Calculated properties

| compound | symmetry | theory | lowest photon energy with direct absorption coefficient α_dir ≥ 1 μm⁻¹ [eV] | calculated E_onset − Eg [eV] | lowest photon energy with direct absorption coefficient α_dir ≥ 10 μm⁻¹ [eV] | absorption coefficient at 589 nm from direct transitions [per μm] | ideal solar cell efficiency for a 0.5 μm thick absorber with direct absorption only [%] |
|---|---|---|---|---|---|---|---|
| Ca3MgSe4 | P4/mmm, no. 123 | r2SCAN+rVV10 shifted to the HSE06 gap | 3.50 | 0.55 | 4.13 | 0.00 | 1.2 |